Q: What does r2SCAN meta-GGA give for a Ca-on-Ga substitution in beta-Ga2O3 (Wyckoff letter i, multiplicity 4, bonded to 6 O, mean bond length 2.00 Å)?
A: The distance between Ca and its nearest neighbor O in the 0 charge state is 2.18 Å, the off-center displacement of Ca (charge state 0) is 0.12 Å, the distance between Ca and its nearest neighbor O in the -1 charge state is 2.17 Å and the off-center displacement of Ca (charge state -1) is 0.10 Å.

Q: What does DD-RSH-CAM give for a Ca-on-Zn substitution in ZnInGaO4 (R3m, rhombohedral) (remark: this charge state isn't settled)?
A: The distance between Ca and its nearest neighbor O in the +2 charge state is 2.11 Å, the off-center displacement of Ca (charge state +2) is 0.56 Å, the distance between Ca and its nearest neighbor O in the 0 charge state is 2.16 Å and the off-center displacement of Ca (charge state 0) is 0.01 Å.